compound & symmetry & method & result \\
\hline
monoclinic BaPt2Ge2 & C2/m & r²SCAN & C44 8.1 GPa; C55 36.2 GPa; C66 52.0 GPa; C15 12.2 GPa; C25 0.5 GPa; C35 -4.6 GPa \\
monoclinic Hg2ZnBr6 & C2/c & r2SCAN+rVV10 & Bader volume averaged over Hg sites 23.3 Å³; Bader volume averaged over Zn sites 13.6 Å³; Bader volume averaged over Br sites 36.3 Å³ \\
hexagonal Cr4InGeN2 & P-6m2 & r²SCAN & lightness in the CIE L*a*b* color space 76; a* value 1; CIE 1976 b* coordinate 0.00; C*_ab 1 \\
orthorhombic Ta5Ru6Ge & Immm & r²SCAN & n(Ge 4p) per atom summed over filled states 2.9; occupied Ge 4p band center relative to the Fermi level -4.57 eV \\
monoclinic RhGeTe & P21 & r²SCAN & electron DOS mass m_de 1.3 m_0; N_C (300 K) 3.7e+19 per cm³; energy difference between the first and second conduction bands 0.31 eV; m_h* 0.53 m_0; valence-band density-of-states effective mass 1.3 m_0; effective DOS N_v (T = 300 K) 3.9e+19 per cm³ \\
orthorhombic Zr3Cr2Ga6 & Pmmn & r²SCAN & g(E_F) 0.51 per eV per atom \\
trigonal SrSnIrO6 & P-31c & r²SCAN & Bader volume averaged over Sr sites 17.8 Å³; Bader volume averaged over Sn sites 10.3 Å³; Bader volume averaged over Ir sites 10.7 Å³; Bader volume averaged over O sites 15.3 Å³ \\
tetragonal LaSc5Zn4 & P4/mmm & r²SCAN & g(E_F) 0.89 per eV per atom \\